Simulation summary

Within r²SCAN, Nd2O2Se (neodymium oxyselenide) (P-3m1) is found to have an electron DOS mass mde of 0.99 m_0, an effective conduction band density of states (300 K) of 2.5e+19 cm⁻³, a gap to the next-higher conduction band of 2.12 eV, an effective mass of a hole (m*h) of 0.87 m_0, a valence band DOS mass of 2.0 m_0 and an effective density of states for holes at T = 300 K of 6.9e+19 cm⁻³.
BiBaSe2F (P4/nmm) was studied in r2SCAN+rVV10, where its volume per atom equals 26.8 Å³/atom.
Y6Ge2PTe3 (C2/m) was studied in r2SCAN+rVV10, where its Vzz(Ge) equals 0.88 ×10²¹ V/m², its electric field gradient asymmetry η at the germanium nucleus equals 0.57, its magnitude of the Ge quadrupole coupling constant equals 4.17 MHz, its position of the highest-frequency peak in the germanium NQR spectrum equals 0.677 MHz, its Vzz(P) equals -0.58 ×10²¹ V/m² and its electric field gradient asymmetry η at the phosphorus nucleus equals 0.37.
CuRh2Ni5 (I4/mmm) was studied in r²SCAN, where its electronic DOS at the Fermi energy equals 0.84 per eV per atom.